DFT results

the cyclic adsorbate CH₂CH₂CH₂CH₂CHCH on the Si termination of hexagonal MoSi₂(10-11) was studied in detailed balance with unit sticking on rev-vdW-DF2 (remark: this method missed its lab check on binding energies), where its log10(k_des/s⁻¹) at 200 °C equals 3.8, its log10(k_des/s⁻¹) at 300 °C equals 6.2 and its log10(k_des/s⁻¹) at 400 °C equals 7.9.

The reaction toluidine → C7H8N* + H* (by C-H scission; toluidine = p-toluidine) on clean Ru(0001) (1.01 nm² cell) was studied in r2SCAN+rVV10, where its Bader partial charge on the reacting C atom in the transition-state structure equals -0.11 e and its Bader partial charge on the reacting H atom in the transition-state structure equals -0.02 e.

Ga on Mo's site in Mo (Im-3m) was studied in r²SCAN, where its Ω_rel (supercell size: 216 sites) equals -1.4 Å^3, its minimum interatomic distance between the defect atom and Mo equals 2.76 angstrom and its Bader charge on the Ga point-defect atom equals -0.21 e.

Within HSE, w-Ga₀.₇₅Sc₀.₂₅N:La with La at 12.5% of cation sites (stress-free, one quasi-random Ga30Sc12La6N48 cell, single domain) (remark: not checked against measurements) is found to have a piezoelectric modulus e33 of 1.79 C m⁻², a piezoelectric modulus e31 of -0.56 C m⁻², a piezoelectric modulus e15 of -0.33 C m⁻² and an effective piezoelectric stress coefficient e31,f of a clamped film of -1.49 C m⁻².